DFT results

compound	case	functional	remark	result
the reaction SiH3Br* → SiH3* + Br* on Si-terminated NbSi2(10-12)	-	RPBE//rev-vdW-DF2	it probably has a faster way to split	transition-state energy relative to the adsorbed reactant 0.14 eV; transition-state energy relative to the gas-phase reactant -0.09 eV
the reaction HN(CH3)2* → N(CH3)2* + H* on Al/Rh-terminated RhAl(110)	-	rev-vdW-DF2	this method missed its lab check	transition-state energy relative to the adsorbed reactant 0.99 eV; transition-state energy relative to the gas-phase reactant -0.12 eV
ligand-dissociation step Rh(cyclo[CCHCHCHCH])(CO)₂* ⟶ Rh(CO)₂* + cyclo[CCHCHCHCH]* at the Rh(111) surface	-	RPBE//rev-vdW-DF2	a ligand is bound by another atom than usual; the saddle has no imaginary mode on a rigid slab	transition-state energy relative to the adsorbed reactant 0.72 eV
the reaction SiCl3CH3* → SiCl2CH3* + Cl* on Si-terminated ZrSi2(021) (axes c < a < b)	-	optB88-vdW//rev-vdW-DF2	the same calculation in rev-vdW-DF2 missed its lab check; DFT didn't follow the whole path	transition-state energy relative to the adsorbed reactant 0.35 eV; transition-state energy relative to the gas-phase reactant -0.16 eV
conversion of (acac)Al(CH₃CH(CH₂)CH₃)2* to (acac)Al(CH₃CH(CH₂)CH₃)* plus CH₃CH(CH₂)CH₃* on NiAl(110) terminated by both Al and Ni atoms	acac: acetylacetonate	RPBE//rev-vdW-DF2	the reactant is unbound in this method, so this means little	transition-state energy relative to the adsorbed reactant 0.65 eV
Mo(NH₃)I* dissociation to MoI* + NH₃* on β-Mo₂N(001) (Mo/N termination)	-	optB88-vdW//rev-vdW-DF2	the same calculation in rev-vdW-DF2 missed its lab check	transition-state energy relative to the adsorbed reactant 0.79 eV
the reaction CH2C(O)CHC(CH2)O* → CH2CCHC(CH2)O* + O* on Si-terminated PtSi(011) (axes b < a < c)	-	optB88-vdW//rev-vdW-DF2	the same calculation in rev-vdW-DF2 missed its lab check; the barrier may be too low, as DFT didn't follow the whole path	transition-state energy relative to the adsorbed reactant 1.49 eV
the reaction AlH(CH3)2F* → AlH(CH3)F* + CH3* on Al-terminated Al3Ta(110)	-	rev-vdW-DF2	this method missed its lab check	transition-state energy relative to the adsorbed reactant 0.83 eV
breakdown of CH₃CH already adsorbed on Ni/Si-terminated NiSi(111) into CH₃* and CH*	-	r2SCAN+rVV10//rev-vdW-DF2	the same calculation in rev-vdW-DF2 missed its lab check	transition-state energy relative to the adsorbed reactant 2.00 eV
dissociation step *Ru(CO)₃ → *Ru(CO)₂ + *CO on the (10-15) facet of Ru	-	rev-vdW-DF2	this method missed its lab check	transition-state energy relative to the adsorbed reactant 0.03 eV
the reaction SiN(C(CH3)(NCH(CH3)2))(CH(CH3)2)* → iPr-amd* + Si* on Si-terminated CoSi2(111)	iPr-amd: N,N'-diisopropylacetamidinate	rev-vdW-DF2	this method missed its lab check; a much lower path may exist	transition-state energy relative to the adsorbed reactant 1.51 eV
*SiCl₂CH₂CHCH₂ → *SiClCH₂CHCH₂ + *Cl on NiSi₂(111) (Si-terminated)	-	RPBE//rev-vdW-DF2	-	transition-state energy relative to the adsorbed reactant 0.73 eV
decomposition of surface-bound NCCN to 2 surface-bound CN fragments on the Mo(110) facet	-	r2SCAN+rVV10//rev-vdW-DF2	the same calculation in rev-vdW-DF2 missed its lab check	transition-state energy relative to the adsorbed reactant 0.44 eV
the reaction SiHF3* → SiHF2* + F* on Si-terminated Mo3Si(110)	-	optB88-vdW//rev-vdW-DF2	the same calculation in rev-vdW-DF2 missed its lab check	transition-state energy relative to the adsorbed reactant 0.73 eV; transition-state energy relative to the gas-phase reactant 0.00 eV
SiBr₃CH₃(ads) → SiBr₃(ads) + CH₃(ads) on Si-terminated t-MoSi₂(112)	-	rev-vdW-DF2	this method missed its lab check	transition-state energy relative to the adsorbed reactant 1.54 eV; transition-state energy relative to the gas-phase reactant 1.00 eV
*PF₂ → *PF + *F on RuAl(100) (Al-terminated)	-	rev-vdW-DF2	this method missed its lab check; further bonds break past the saddle	transition-state energy relative to the adsorbed reactant 0.16 eV
CH₃O* dissociation to CH₃* + O* at the (0001) surface of cobalt	-	rev-vdW-DF2	this method missed its lab check	transition-state energy relative to the adsorbed reactant 1.36 eV
dissociation step *CH₂C(CH)OH → *CH₂COH + *CH on the (111) facet of Ir	-	r2SCAN+rVV10//rev-vdW-DF2	the same calculation in rev-vdW-DF2 missed its lab check	transition-state energy relative to the adsorbed reactant 0.55 eV
AlHCl* → AlCl* + H* on Al/Co-terminated CoAl(110)	-	r2SCAN+rVV10//rev-vdW-DF2	the same calculation in rev-vdW-DF2 missed its lab check; the slab's lower magnetic state isn't used	transition-state energy relative to the adsorbed reactant 0.02 eV
the reaction NH* → H* + N* on Sc/Si-terminated ScSi(010) (axes c < a < b)	-	RPBE//rev-vdW-DF2	the program warned about an electronic state	transition-state energy relative to the adsorbed reactant 1.36 eV
CH₂CHCHCHCHCHCC* dissociation to CHCHCHCHCHCHCC* + H* at the (111) surface of copper	-	r2SCAN+rVV10//rev-vdW-DF2	the same calculation in rev-vdW-DF2 missed its lab check	transition-state energy relative to the adsorbed reactant 1.14 eV
reaction TaCp(CO)* → Ta(Cp)* + CO* on Si-terminated TaSi2(10-12)	-	RPBE//rev-vdW-DF2	the surface itself rearranges	transition-state energy relative to the adsorbed reactant 0.03 eV
elementary step Ta(NH)F₄* → TaNF₄* + H* on the N-terminated (10-11) surface of ε-phase TaN	-	RPBE//rev-vdW-DF2	-	transition-state energy relative to the adsorbed reactant 1.19 eV
the reaction Ti(N(CH3)2)2(HCl)(NH)Cl* → Ti(N(CH3)2)2(NH)Cl* + HCl* on N/Ti-terminated TiN(100)	-	optB88-vdW//rev-vdW-DF2	the same calculation in rev-vdW-DF2 missed its lab check; freeing the products takes more than this barrier; only an estimate, as no saddle converged; a reactant or product has no intact minimum	transition-state energy relative to the adsorbed reactant 0.21 eV
the reaction dmap* → CH3N(CH3)CH2C(CH3)O* + H* on Al-terminated θ-CuAl2(001)	dmap: 1-dimethylamino-2-propoxide	r2SCAN+rVV10//rev-vdW-DF2	the same calculation in rev-vdW-DF2 missed its lab check; the saddle has no imaginary mode on a rigid slab	transition-state energy relative to the adsorbed reactant 1.96 eV
reaction TiCpCl3* → Ti(cyclo[CCHCHCHCH])Cl3* + H* on Si-terminated C49-TiSi2(021) (axes a < c < b)	-	r2SCAN+rVV10//rev-vdW-DF2	the same calculation in rev-vdW-DF2 missed its lab check; further bonds break past the saddle	transition-state energy relative to the adsorbed reactant 1.05 eV; transition-state energy relative to the gas-phase reactant 0.31 eV
H atom transfer from adsorbed CH₃CCH₂ to the Si-terminated (112) surface of tetragonal WSi₂, leaving CH₂CCH₂*	-	RPBE//rev-vdW-DF2	-	transition-state energy relative to the adsorbed reactant 1.53 eV
CH₃C(CH₂)NC(CH₃)NCCH₂_ad → CH₂C(CH₂)NC(CH₃)NCCH₂_ad + H_ad on δ-Ni₂Si (100) (Ni-terminated, axes b < a < c)	-	optB88-vdW//rev-vdW-DF2	the same calculation in rev-vdW-DF2 missed its lab check	transition-state energy relative to the adsorbed reactant 0.82 eV; transition-state energy relative to the gas-phase reactant -2.61 eV
elementary step cyclo[CCHCHCHCH]* → cyclo[CCCHCHCH]* + H* on the Al/Sc-terminated Al₃Sc(111) surface	-	rev-vdW-DF2	this method missed its lab check	transition-state energy relative to the adsorbed reactant 1.28 eV
reaction C2H2* → 2 CH* on Al-terminated γ-TiAl(110)	-	RPBE//rev-vdW-DF2	-	transition-state energy relative to the adsorbed reactant 0.37 eV; transition-state energy relative to the gas-phase reactant -1.52 eV
Rh(CH₂CHCH₂)* -> Rh(CH₂CHCH)* + H* on RhSi(011) with the MnP structure, Si-terminated, in the b < a < c setting	-	rev-vdW-DF2	this method missed its lab check; the barrier may be too low, as DFT didn't follow the whole path	transition-state energy relative to the adsorbed reactant 1.20 eV
cleavage of adsorbed cyclo[CH(SiCl₂)CHCHCHCH] into adsorbed cyclopentadienyl and adsorbed SiCl₂ on the mixed Co/Si-terminated CoSi(100) surface	-	RPBE//rev-vdW-DF2	-	transition-state energy relative to the adsorbed reactant 0.47 eV